First-principles data

r²SCAN gives AlLa16Mg3Ni4 (space group #160) a field gradient Vzz (Mg) of -0.08 ×10²¹ V/m², a field gradient's asymmetry (Mg) of 0.68, a quadrupole coupling size (Mg) of 0.379 MHz, a highest NQR line (Mg) of 0.106 MHz, a field gradient Vzz (Al) of 0.36 ×10²¹ V/m² and a field gradient's asymmetry (Al) of 0.00. r²SCAN predicts that AlCoTiV (space group #216) has a mean Bader charge (Ti) of 1.15 e, a mean Bader charge (V) of 0.12 e, a mean Bader charge (Co) of -2.00 e and a mean Bader charge (Al) of 0.72 e.